DFT results

1. a-In–Ga–Zn–O with cation ratio In:Ga:Zn = 4:2:3, O atom (bonded to 3 In at 2.12 to 2.21 Å), defect-free, melt-quenched sample 5: r2SCAN with semicore states (remark: such values missed their lab check; a learned potential made the glass) C_Q(¹⁷O) 3.80 MHz
2. amorphous In-Ga-O with In:Ga = 1:5, O atom (bonded to 3 Ga at 1.88 to 1.95 Å) (the higher in coupling of 2 such), defect-free, melt-quenched sample 2: HSE06 on r2SCAN geometries (remark: such values missed their lab check; a learned potential made the glass) C_Q(¹⁷O) 4.74 MHz
3. InGaZnO4 in a low-density amorphous state at 4.75 g/cm³, O atom (bonded to 2 In and 1 Zn; to 3 In and 1 Zn without the defect; 3.81 Å from the defect) at interstitial H (charge +1; as a hydroxyl; nearest metals In at 2.5 Å, In at 2.6 Å, In at 2.7 Å, Zn at 2.9 Å and Ga at 3.2 Å): r²SCAN (remark: such values missed their lab check; a learned potential made the glass) C_Q(¹⁷O) 4.31 MHz, electric-field-gradient (EFG) asymmetry η 0.58
4. amorphous In-Ga-Zn oxide (In:Ga:Zn = 1:3:6), O atom (bonded to 1 Ga and 3 Zn at 1.92 to 2.11 Å), defect-free, quenched sample 2: r2SCAN with semicore states (remark: such values missed their lab check; a learned potential made the glass) C_Q(¹⁷O) 3.44 MHz